DFT results

At the HSE06 ΔSCF on r²SCAN+rVV10 geometries level, a surface Hf atom (bonded to 6 O, and to O of the adsorbate; 1.8 Å below the adsorbate-free surface's top heavy atom) beside intact adsorbed EtOH on hydroxylated monoclinic HfO2(-111), with 2.3 terminal OH and 2.3 bridging OH per nm² (coverage 0.76 per nm²) (remark: its lab check passed, but had no case like this; less sure for a transition metal in a compound) shows a Hf 4f7/2 CLS relative to the substrate component of 0.18 eV.